Simulation summary

With TASK, we obtain for CoPb2TeO6 (#148) a net magnetic moment μ of 0.3 μB per atom. With r2SCAN meta-GGA, we obtain for V3WC2N2 (#187) a net magnetic moment μ of 0.3 μB per atom. Calculations on RhFe4Nb (#216) (parallel spin configuration) with HSE06 hybrid DFT yield a net magnetic moment μ of 1.8 μB per atom. With r2SCAN+SOC, we obtain for FeLiSe2 (#166) a net magnetic moment μ of 1.2 μB per atom. Calculations on AlMn2WB4 (#47) with HSE12s yield a net magnetic moment μ of 1.0 μB per atom. With optB88-vdW, we obtain for Co2NiPtAl4 (Pmm2) a net magnetic moment μ of 0.1 μB per atom. With rMS-RPBEl, we obtain for RhCoCl6 (#148) a net magnetic moment μ of 0.5 μB per atom. With DFT (PBEsol), we obtain for Fe5Ge (#164) a net magnetic moment μ of 1.6 μB per atom.